Simulation summary

Calculations on rhombohedral Y2SbSe (R-3m) with WC yield a density of states within about 0.2 eV of the Fermi level of 0.386 states/eV per atom and a mean Fermi velocity of 6.282 10⁵ m/s.
Calculations on rhombohedral Au3VS3Se (R3m) with vdW-DF3-opt1 yield a volume of 24.7 Å³ per atom.
Calculations on Lu2ZrN3 (P-3m1) with PET-OMAD-S (machine-learned potential) yield a formation energy of -1.79 eV per atom.
With GGA-PBEsol, we obtain for tetragonal CsZn4BiAs2 (P4/mmm) (under 1.5 GPa) (remark: without LO-TO splitting) a highest zone-center phonon of 215 cm⁻¹.
With r2SCAN+SOC, we obtain for monoclinic Ga2B2As2PSb (P2) (remark: doubtful: the gap is so narrow that the bands may be crossed or inverted) a calculated smallest direct gap of 0.147 eV.
With WC, we obtain for cubic ScNbV4 (F-43m) a formation energy of 0.12 eV per atom.
Calculations on LiIrSe2 (P-3m1) with r2SCAN meta-GGA yield a hole mass (harmonic mean over directions) of 0.724 m_e.
Calculations on Ti2TaNb3 (P3m1) with MACE-MPA-0 (machine-learned potential) yield an elastic constant C44 of 29.76 GPa, a Poisson's ratio (Hill average) of 0.411, a longitudinal speed of sound in a polycrystal of 4.571 km/s, a transverse speed of sound in a polycrystal of 1.775 km/s and an elastic Debye temperature of 229.1 K.